DFT results

formula, symmetry, method, result
Si2(CN2)N2, #41, r2SCAN, NLO coefficient d_powder 0.77 pm/V
HfSnO4, I-4m2, r2SCAN, NLO coefficient d_powder 0.10 pm/V; maximum SHG coefficient d for parallel pump and harmonic polarizations 0.13 pm/V; Miller coefficient 0.004 pm/V